Calculations on an O atom (neighbours Ga at 1.84 Å (which has 4 O), Zn at 1.89 Å (3 O), Zn at 2.03 Å (4 O); 3.07 Å from the defect) at interstitial H (charge 0; as H on metal; nearest metals Zn at 1.7 Å, Zn at 1.7 Å, Ga at 3.1 Å, Ga at 3.2 Å and Zn at 3.4 Å) in glassy InGaZnO4 with LAK on r²SCAN geometries (remark: a learned potential made the glass; the structure isn't a minimum in HSE06; this form is never the stable one in HSE06) yield an integrated s spin density within the atom's PAW sphere of 0.002 electrons and a p-orbital spin population in the atom's PAW sphere of 0.082 electrons.